First-principles data

We ran r²SCAN on H_i in tetragonal Ho2FeAl8 [P4/mmm] (remark: 4f moments left out) and found that its change in total magnetization of the cell upon insertion of one H atom is 0.21 Bohr magnetons.
We ran r²SCAN on H_i in monoclinic YTa3N6 [P2_1/m] and found that its change in total magnetization of the cell upon insertion of one H atom is 0.00 Bohr magnetons.
When H_i in orthorhombic diruthenium phosphide [Pnma] is calculated with r²SCAN, the change in total magnetization of the cell upon insertion of one H atom is 0.00 Bohr magnetons.
We ran r²SCAN on H_i in tetragonal TiCu2P [I4_1/amd] and found that its change in total magnetization of the cell upon insertion of one H atom is 0.00 Bohr magnetons.
When interstitial H in FeAl6 [Cmcm] is calculated with r²SCAN, the change in total magnetization of the cell upon insertion of one H atom is 0.00 Bohr magnetons.
When H_i in orthorhombic CsPd5As3 [Cmcm] is calculated with r²SCAN, the change in total magnetization of the cell upon insertion of one H atom is 0.00 Bohr magnetons.
We ran r²SCAN on H_i in hexagonal TiOsP [P-62m] and found that its change in total magnetization of the cell upon insertion of one H atom is 0.00 Bohr magnetons.
When H_i in orthorhombic cobalt monoboride [Pnma] is calculated with BEEF-vdW, the change in total magnetization of the cell upon insertion of one H atom is 0.00 Bohr magnetons.